Calculated properties

Formula, System, Theory, Remark, "Effective electron correlation energy, U_eff, of the defect in charge state -1 [eV]"
interstitial O near the SiO2/4H-SiC interfaces on both polar faces, "0.3 Å from interface 1 into the 4H-SiC, Si-face (0001) 4H-SiC in contact with SiO2, 1×C + 1×Si bonds for Q = 0, 2×Si bonds for Q = -2", HISS, one site in one model; its rebonding leaves an atom further out short of a bond; the defect moves or rebonds away from this site; its depth differs with its charge; the same calculation in HSE06 missed its lab check, -1.94